Relaxed structures from a DFT study of Cd on Ga's site at the As core of the 30° Shockley partial in GaAs (F-43m)

They can include metastable forms and reference structures, such as a clean host or a free molecule. Learned potentials proposed many of the starting structures, and made any amorphous part.

The defect in the dipole's cell (As288CdGa287, charge +1), relaxed in r2SCAN:
576
Lattice="21.4436 -19.6645 0.9696 20.3312 19.6645 -0.8532 0 0 16.0337" pbc="T T T"
As 12.493 9.421 -0.368
Ga 28.723 10.226 -0.287
As 17.189 6.131 -0.188
As 24.148 6.122 -0.155
Ga 19.508 6.937 -0.157
Ga 26.455 6.936 -0.206
As 19.484 9.395 -0.171
As 26.424 9.387 -0.213
Ga 14.827 10.22 -0.24
Ga 21.799 10.205 -0.165
As 14.854 12.682 -0.211
Ga 24.111 13.478 -0.157
As 21.909 2.851 -0.072
Ga 17.242 3.673 -0.121
Ga 24.214 3.669 -0.098
As 21.802 12.662 -0.13
Ga 17.184 13.488 -0.141
As 17.252 15.947 -0.051
As 24.136 15.933 -0.082
Ga 15.211 0.388 0.026
Ga 22.024 0.397 0.049
Ga 19.581 16.778 -0.028
As 13.002 -0.487 0.085
As 17.56 -3.684 0.22
Ga 26.863 -2.857 0.239
Ga 12.995 -2.912 0.277
As 31.643 -3.584 0.394
Ga 10.732 -6.295 0.473
Ga 31.623 -6.066 0.493
As 10.759 -3.891 0.479
As 8.392 -7.007 0.595
Ga 6.099 -2.892 0.718
As 6.112 -0.419 0.839
Ga 33.997 -2.809 0.857
Ga 3.885 0.448 0.953
As 41.223 -0.422 1.097
Ga 38.934 0.412 1.163
As 4.217 2.887 1.198
As 34.164 -0.368 1.287
Ga 6.587 3.682 1.266
As 6.638 6.144 1.367
Ga 34.49 3.747 1.507
As 34.53 6.188 1.542
As 11.385 2.953 1.624
Ga 8.981 6.942 1.551
Ga 11.326 10.258 1.614
As 32.192 2.992 1.678
As 13.699 6.164 1.712
Ga 29.909 6.997 1.674
As 29.892 9.435 1.695
As 9.547 -0.639 1.781
Ga 13.709 3.707 1.774
As 27.621 6.134 1.79
Ga 22.984 6.931 1.849
Ga 16.02 6.961 1.8
As 16.003 9.417 1.779
As 22.954 9.385 1.837
Ga 18.326 10.219 1.831
Ga 25.263 10.195 1.8
As 25.253 12.645 1.83
As 18.422 2.853 1.907
As 25.381 2.856 1.91
Ga 20.734 3.665 1.919
Ga 27.68 3.679 1.851
As 20.672 6.12 1.857
As 18.34 12.677 1.868
Ga 20.658 13.489 1.885
Ga 23.027 16.777 1.95
As 23.222 -0.419 2.05
As 30.045 -0.408 1.955
Ga 25.522 0.403 2.011
As 20.71 15.947 1.971
As 16.26 -0.414 2.119
Ga 18.558 0.4 2.072
As 18.731 -16.789 2.21
Ga 21.043 -15.956 2.172
As 21.045 -3.684 2.194
Ga 16.4 -2.866 2.225
Ga 23.357 -2.872 2.195
Cd 11.849 0.471 2.186
As 21.111 -13.502 2.255
Ga 16.502 -12.671 2.316
Ga 23.432 -12.683 2.261
As 16.507 -10.222 2.342
As 23.454 -10.226 2.292
Ga 18.816 -9.405 2.296
Ga 25.78 -9.413 2.333
As 18.792 -6.952 2.28
As 25.771 -6.955 2.308
Ga 21.104 -6.138 2.262
As 14.107 -3.699 2.319
As 28.053 -3.676 2.286
Ga 30.374 -2.821 2.322
Ga 14.156 -6.149 2.359
Ga 28.095 -6.132 2.379
Ga 9.531 -3 2.4
Ga 32.17 0.653 2.384
As 30.446 -10.246 2.48
Ga 11.877 -9.438 2.471
As 11.862 -6.997 2.499
As 32.792 -6.929 2.533
Ga 7.223 -6.211 2.613
As 7.235 -3.775 2.668
Ga 7.488 0.379 2.724
Ga 35.132 -6.15 2.752
As 35.19 -3.69 2.842
Ga 37.543 -2.891 2.93
As 2.83 -0.422 2.971
Ga 0.549 0.421 3.036
As 37.789 -0.437 3.149
Ga 35.505 0.366 3.254
As 7.793 2.809 3.251
As 35.618 2.855 3.464
Ga 10.161 3.62 3.577
As 10.149 6.104 3.601
Ga 33.381 6.989 3.565
As 12.492 9.413 3.646
Ga 31.086 3.846 3.692
As 31.052 6.26 3.682
Ga 12.486 6.935 3.692
Ga 28.736 10.224 3.719
As 14.901 2.841 3.826
As 28.842 2.86 3.843
As 17.182 6.122 3.82
Ga 26.462 6.947 3.799
As 19.484 9.393 3.837
As 26.43 9.398 3.794
Ga 14.822 10.222 3.771
Ga 21.801 10.207 3.845
As 14.844 12.687 3.802
As 21.913 2.853 3.932
Ga 17.226 3.66 3.887
Ga 24.216 3.669 3.908
As 24.155 6.124 3.851
Ga 19.502 6.933 3.854
As 21.813 12.667 3.878
Ga 17.175 13.488 3.874
Ga 24.127 13.486 3.851
As 24.178 15.946 3.925
Ga 22.06 0.4 4.043
Ga 28.916 0.38 3.98
As 17.233 15.947 3.97
Ga 19.561 16.775 3.987
As 19.766 -0.418 4.065
As 26.63 -0.42 4.058
Ga 15.061 0.389 4.13
As 22.185 -16.782 4.172
Ga 17.579 -15.964 4.23
Ga 24.516 -15.951 4.179
As 17.577 -3.691 4.223
As 24.533 -3.69 4.222
Ga 19.878 -2.87 4.19
As 17.644 -13.506 4.304
As 24.588 -13.496 4.269
Ga 19.954 -12.683 4.266
Ga 26.923 -12.684 4.33
As 19.97 -10.226 4.297
Ga 22.287 -9.41 4.293
As 15.329 -6.967 4.347
As 22.27 -6.955 4.275
Ga 17.632 -6.143 4.287
Ga 24.59 -6.144 4.297
Ga 26.851 -2.865 4.255
As 13.052 -10.241 4.442
As 26.953 -10.221 4.351
Ga 15.353 -9.413 4.356
As 29.298 -6.926 4.408
As 31.66 -3.581 4.399
Ga 12.962 -2.913 4.354
As 12.797 -0.504 4.352
Ga 29.285 -9.399 4.459
Ga 10.67 -6.133 4.49
Ga 31.629 -6.065 4.5
As 10.636 -3.66 4.492
As 8.383 -6.995 4.602
Ga 6.169 -2.905 4.718
As 6.409 -0.441 4.81
Ga 34.038 -2.846 4.852
Ga 4.093 0.417 4.936
Ga 32.254 0.648 4.867
As 41.151 -0.424 5.128
Ga 38.864 0.415 5.206
As 4.25 2.875 5.198
Ga 6.605 3.674 5.244
As 34.379 -0.433 5.282
As 6.648 6.139 5.364
Ga 34.511 3.752 5.485
As 34.538 6.191 5.55
As 32.229 2.973 5.642
Ga 8.981 6.951 5.561
Ga 11.326 10.26 5.623
As 11.381 2.767 5.692
As 13.67 6.109 5.726
Ga 29.903 7.004 5.712
As 29.889 9.439 5.715
Ga 13.71 3.639 5.801
Ga 27.671 3.683 5.83
As 27.616 6.138 5.798
Ga 15.999 6.93 5.806
As 15.992 9.393 5.784
As 22.957 9.388 5.845
Ga 18.318 10.205 5.838
Ga 25.267 10.198 5.81
As 25.257 12.648 5.844
As 30.244 -0.352 5.95
As 18.431 2.854 5.91
As 25.374 2.856 5.919
Ga 20.741 3.668 5.924
As 20.677 6.123 5.864
Ga 22.989 6.934 5.854
As 18.339 12.665 5.872
Ga 20.658 13.485 5.889
Ga 23.033 16.78 5.944
Ga 25.484 0.402 6.048
As 20.716 15.943 5.969
As 16.336 -0.426 6.085
As 23.195 -0.422 6.076
Ga 18.614 0.404 6.057
As 18.717 -16.788 6.223
Ga 21.033 -15.955 6.184
As 21.043 -3.687 6.208
Ga 16.417 -2.879 6.224
Ga 23.354 -2.873 6.207
As 21.106 -13.499 6.264
Ga 16.508 -12.668 6.322
Ga 23.427 -12.676 6.271
As 23.455 -10.22 6.3
Ga 18.817 -9.406 6.307
Ga 25.782 -9.406 6.344
As 18.792 -6.953 6.294
As 25.779 -6.946 6.316
Ga 21.103 -6.14 6.274
As 14.137 -3.748 6.322
As 28.077 -3.656 6.289
Ga 30.403 -2.785 6.32
Ga 11.662 0.37 6.327
As 16.508 -10.22 6.353
Ga 11.877 -9.444 6.446
As 11.866 -7.005 6.439
Ga 14.173 -6.187 6.368
Ga 28.106 -6.118 6.385
As 30.446 -10.241 6.493
As 32.788 -6.928 6.544
Ga 7.23 -6.211 6.631
Ga 9.534 -3.008 6.62
As 7.23 -3.771 6.713
Ga 35.127 -6.148 6.773
As 35.174 -3.687 6.878
As 2.869 -0.416 6.91
Ga 7.362 0.431 6.937
Ga 37.523 -2.879 6.952
Ga 0.582 0.423 6.992
As 37.705 -0.418 7.205
As 9.529 -0.616 7.266
Ga 35.408 0.441 7.342
As 7.76 2.854 7.278
As 35.6 2.899 7.485
Ga 10.156 3.598 7.61
As 10.151 6.083 7.597
Ga 33.374 6.993 7.572
Ga 31.087 3.728 7.679
As 31.071 6.179 7.681
Ga 12.484 6.93 7.7
As 12.491 9.407 7.652
Ga 28.724 10.225 7.731
As 14.942 2.847 7.844
As 28.815 2.885 7.841
As 17.189 6.13 7.827
Ga 26.456 6.937 7.811
As 19.484 9.394 7.846
As 26.425 9.389 7.804
Ga 14.824 10.212 7.778
As 14.852 12.676 7.807
Ga 29.003 0.44 7.914
As 21.911 2.852 7.943
Ga 17.253 3.675 7.894
Ga 24.216 3.67 7.918
As 24.149 6.123 7.862
Ga 19.508 6.938 7.86
Ga 21.8 10.206 7.853
As 21.803 12.663 7.888
Ga 17.182 13.485 7.877
Ga 24.114 13.478 7.86
As 24.139 15.934 7.936
As 26.703 -0.407 8.032
As 17.25 15.944 7.966
Ga 19.58 16.777 7.989
As 19.741 -0.417 8.094
Ga 15.223 0.408 8.081
Ga 22.037 0.399 8.069
As 22.193 -16.782 8.171
Ga 17.578 -15.96 8.245
Ga 24.525 -15.955 8.176
As 17.571 -3.691 8.24
As 24.545 -3.683 8.227
Ga 19.873 -2.871 8.203
As 12.981 -0.461 8.218
As 17.643 -13.504 8.314
As 24.59 -13.499 8.269
Ga 19.954 -12.683 8.277
Ga 26.926 -12.695 8.331
As 19.975 -10.227 8.305
Ga 22.29 -9.409 8.302
As 22.277 -6.953 8.282
Ga 17.627 -6.145 8.299
Ga 24.597 -6.139 8.304
Ga 12.996 -2.923 8.324
Ga 26.864 -2.856 8.254
As 26.953 -10.228 8.358
Ga 15.345 -9.424 8.371
As 15.324 -6.977 8.37
As 29.293 -6.928 8.419
As 31.642 -3.584 8.411
As 13.031 -10.224 8.451
Ga 29.283 -9.401 8.47
Ga 10.734 -6.304 8.49
Ga 31.622 -6.067 8.511
As 10.76 -3.896 8.497
As 8.394 -7.006 8.612
Ga 6.105 -2.899 8.732
Ga 33.996 -2.81 8.875
As 6.144 -0.425 8.867
Ga 3.906 0.444 8.977
As 41.222 -0.423 9.114
Ga 38.934 0.412 9.18
As 4.222 2.886 9.216
As 34.162 -0.368 9.303
Ga 6.588 3.686 9.276
As 6.637 6.145 9.382
Ga 34.489 3.746 9.523
As 34.53 6.187 9.559
Ga 8.984 6.928 9.568
Ga 11.326 10.253 9.63
As 11.422 2.806 9.693
As 32.192 2.991 9.695
As 13.683 6.127 9.732
Ga 29.909 6.997 9.691
As 29.893 9.435 9.712
As 9.583 -0.624 9.792
Ga 13.738 3.666 9.809
As 27.622 6.135 9.806
Ga 16.01 6.94 9.817
As 15.996 9.4 9.795
Ga 18.32 10.21 9.848
Ga 25.269 10.202 9.817
As 25.262 12.654 9.847
As 18.43 2.855 9.925
As 25.383 2.857 9.927
Ga 20.741 3.668 9.935
Ga 27.68 3.68 9.868
As 20.675 6.123 9.874
Ga 22.987 6.936 9.866
As 22.958 9.39 9.853
As 18.337 12.67 9.884
Ga 20.656 13.486 9.901
As 30.044 -0.408 9.972
Ga 25.529 0.404 10.027
As 20.71 15.944 9.987
Ga 23.027 16.775 9.967
As 16.286 -0.418 10.142
As 23.233 -0.42 10.067
Ga 11.768 0.395 10.124
Ga 18.581 0.405 10.093
As 18.731 -16.789 10.227
Ga 21.043 -15.957 10.189
As 21.053 -3.688 10.213
Ga 16.414 -2.872 10.243
Ga 23.363 -2.872 10.212
As 21.109 -13.502 10.271
Ga 16.504 -12.678 10.333
Ga 23.43 -12.683 10.277
As 23.453 -10.226 10.308
Ga 18.818 -9.41 10.313
Ga 25.777 -9.412 10.349
As 18.799 -6.958 10.298
As 25.77 -6.954 10.324
Ga 21.11 -6.141 10.279
As 14.122 -3.712 10.341
As 28.052 -3.673 10.302
Ga 30.373 -2.82 10.338
As 16.512 -10.231 10.36
Ga 14.162 -6.165 10.38
Ga 28.092 -6.127 10.395
Ga 9.562 -3.011 10.431
Ga 32.169 0.653 10.401
As 30.447 -10.256 10.497
Ga 11.879 -9.442 10.488
As 11.865 -7.001 10.517
As 32.791 -6.933 10.549
Ga 7.236 -6.199 10.631
As 7.251 -3.755 10.685
Ga 35.131 -6.152 10.768
Ga 7.493 0.415 10.761
As 35.188 -3.692 10.858
Ga 37.542 -2.892 10.946
As 2.832 -0.423 10.985
Ga 0.549 0.422 11.05
As 37.787 -0.437 11.164
Ga 35.503 0.366 11.27
As 7.795 2.83 11.272
As 35.617 2.854 11.481
Ga 10.175 3.584 11.626
As 10.159 6.075 11.605
Ga 33.381 6.988 11.582
Ga 31.086 3.846 11.709
As 31.052 6.26 11.699
Ga 12.488 6.928 11.712
As 12.491 9.406 11.661
Ga 28.737 10.226 11.736
As 17.184 6.123 11.838
Ga 26.463 6.949 11.816
As 26.431 9.4 11.811
Ga 14.821 10.217 11.787
As 14.843 12.683 11.817
As 14.921 2.85 11.86
As 21.917 2.854 11.95
As 28.842 2.861 11.86
Ga 17.246 3.665 11.91
Ga 24.219 3.672 11.925
As 24.158 6.126 11.868
Ga 19.504 6.936 11.87
As 19.485 9.394 11.854
Ga 21.802 10.209 11.861
As 21.814 12.668 11.894
Ga 17.174 13.486 11.89
Ga 24.129 13.488 11.868
As 24.181 15.948 11.941
Ga 28.917 0.38 11.999
As 17.232 15.945 11.986
Ga 19.559 16.774 12.002
As 19.786 -0.42 12.078
As 26.631 -0.419 12.077
Ga 15.052 0.403 12.112
Ga 22.073 0.402 12.058
As 22.185 -16.782 12.188
Ga 17.578 -15.965 12.247
Ga 24.515 -15.951 12.196
As 17.586 -3.695 12.241
As 24.536 -3.69 12.241
Ga 19.886 -2.873 12.206
As 12.725 -0.434 12.23
As 17.644 -13.508 12.323
As 24.586 -13.495 12.284
Ga 19.954 -12.684 12.284
Ga 26.919 -12.682 12.345
As 19.971 -10.227 12.315
Ga 22.288 -9.411 12.31
As 22.272 -6.956 12.293
Ga 17.639 -6.147 12.302
Ga 24.591 -6.145 12.315
Ga 12.944 -2.884 12.331
Ga 26.852 -2.864 12.273
As 26.952 -10.219 12.366
Ga 15.356 -9.423 12.372
As 15.338 -6.979 12.361
As 29.297 -6.923 12.421
As 31.659 -3.58 12.415
As 13.053 -10.243 12.46
Ga 29.283 -9.395 12.468
Ga 10.675 -6.14 12.509
Ga 31.628 -6.064 12.514
As 10.639 -3.664 12.523
As 8.385 -6.992 12.621
Ga 6.172 -2.899 12.738
As 6.41 -0.434 12.83
Ga 34.038 -2.846 12.868
Ga 4.089 0.42 12.949
Ga 32.254 0.649 12.885
As 41.148 -0.425 13.14
Ga 38.861 0.415 13.221
As 4.248 2.877 13.214
As 34.379 -0.433 13.299
Ga 6.599 3.681 13.276
As 6.646 6.146 13.376
Ga 34.511 3.752 13.502
As 34.538 6.191 13.568
Ga 8.98 6.96 13.557
Ga 11.326 10.263 13.635
As 11.374 2.782 13.73
As 32.229 2.973 13.66
As 13.67 6.111 13.746
Ga 29.904 7.005 13.729
As 29.89 9.44 13.732
Ga 13.712 3.641 13.832
Ga 27.671 3.684 13.847
As 27.616 6.139 13.815
Ga 16 6.931 13.827
As 15.993 9.394 13.801
Ga 25.267 10.197 13.827
As 18.436 2.856 13.932
As 25.375 2.856 13.937
Ga 20.744 3.67 13.942
As 20.679 6.124 13.88
Ga 22.99 6.934 13.871
As 22.957 9.388 13.861
Ga 18.318 10.205 13.855
As 25.255 12.647 13.861
As 18.339 12.665 13.888
Ga 20.658 13.485 13.905
As 30.244 -0.352 13.968
As 20.715 15.943 13.984
Ga 23.031 16.781 13.96
As 16.334 -0.424 14.064
As 23.196 -0.421 14.096
Ga 18.612 0.405 14.05
Ga 25.485 0.402 14.067
As 18.716 -16.788 14.24
Ga 21.032 -15.954 14.2
As 21.044 -3.687 14.228
Ga 16.412 -2.877 14.229
Ga 23.354 -2.873 14.225
As 21.106 -13.499 14.281
Ga 16.508 -12.668 14.34
Ga 23.427 -12.675 14.288
As 23.455 -10.219 14.318
Ga 18.817 -9.406 14.325
As 18.792 -6.953 14.313
As 25.779 -6.946 14.333
Ga 21.104 -6.14 14.292
As 14.128 -3.733 14.303
As 28.077 -3.656 14.307
Ga 30.403 -2.785 14.337
Ga 11.626 0.372 14.312
As 16.509 -10.22 14.373
Ga 25.782 -9.406 14.36
Ga 14.171 -6.176 14.362
Ga 28.107 -6.118 14.401
As 30.445 -10.235 14.494
Ga 11.878 -9.444 14.463
As 11.868 -7.005 14.458
As 32.788 -6.926 14.558
Ga 9.522 -3 14.647
Ga 7.227 -6.211 14.65
As 7.224 -3.773 14.732
Ga 35.128 -6.147 14.788
As 35.175 -3.686 14.894
As 2.858 -0.415 14.919
Ga 37.523 -2.879 14.967
Ga 0.574 0.424 15.003
Ga 7.356 0.438 14.958
As 37.706 -0.418 15.221
As 9.504 -0.622 15.291
As 7.76 2.864 15.296
Ga 35.409 0.442 15.359
As 35.6 2.9 15.502
Ga 10.143 3.668 15.627
As 10.141 6.134 15.592
Ga 33.374 6.994 15.589
Ga 31.087 3.729 15.696
As 31.071 6.18 15.698
Ga 12.485 6.947 15.717
Ga 29.002 0.44 15.932
As 14.934 2.841 15.866
As 28.815 2.885 15.858
As 19.724 -0.415 16.104
As 26.702 -0.408 16.052
As 22.191 -16.782 16.187
Ga 24.522 -15.953 16.194
As 24.544 -3.683 16.246
Ga 19.864 -2.868 16.216
Ga 17.578 -15.959 16.263
As 17.643 -13.503 16.333
As 24.591 -13.497 16.285
Ga 19.954 -12.682 16.295
Ga 26.928 -12.694 16.349
As 19.974 -10.226 16.324
Ga 22.291 -9.408 16.32
As 22.276 -6.953 16.301
Ga 17.62 -6.138 16.314
Ga 24.597 -6.139 16.322
As 26.954 -10.228 16.374
Ga 15.341 -9.412 16.385
As 15.315 -6.962 16.378
As 29.294 -6.929 16.434
As 13.031 -10.222 16.469
Ga 29.285 -9.403 16.481
